amorphous ZrO2 film on amorphous Al2O3, O atom (bonded to 2 Zr at 1.97 to 2.00 Å with an angle of 142°; 5.4 Å from the defect's centre; 5.1 Å into the amorphous ZrO2 from the other interface) at an O vacancy (charge 0; 1.8 Å into the amorphous ZrO2 from the interface) in a stack by HSE06 (remark: one small model of the interface) → intrinsic-atomic-orbital (IAO) charge of O (ground state) -0.76 e